Within rev-vdW-DF2, dissociation of adsorbed Al(CH3)3F into adsorbed Al(CH3)3 and an adsorbed F atom on Al-terminated γ-TiAl(110) (remark: the surface itself rearranges; DFT didn't follow the whole path; further bonds break past the saddle) is found to have an Al-F bond length in the transition state (breaking bond) of 2.10 angstrom, a ν_imag of the transition state (magnitude, slab frozen) of 93 cm⁻¹, a total net Bader charge of the adsorbed species in the TS geometry of -1.10 e and a ΔZPE‡ (forward) of 0.00 eV. Within rev-vdW-DF2, the reaction AlF* + H* → Al* + HF* on Al/Co-terminated CoAl(110) is found to have an Al-F bond length in the transition state (breaking bond) of 4.46 angstrom, a length of the forming F-H bond in the transition state of 0.95 angstrom, a ν_imag of the transition state (magnitude, slab frozen) of 33 cm⁻¹, a total net Bader charge of the adsorbed species in the TS geometry of 0.76 e and a ΔZPE‡ (forward) of 0.05 eV. the reaction Al(CH3)2ClF* → Al(CH3)2Cl* + F* on Al/Ir-terminated IrAl(110) was studied in rev-vdW-DF2, where its Al-F bond length in the transition state (breaking bond) equals 2.65 angstrom, its ν_imag of the transition state (magnitude, slab frozen) equals 115 cm⁻¹, its total net Bader charge of the adsorbed species in the TS geometry equals -0.51 e and its ΔZPE‡ (forward) equals -0.04 eV.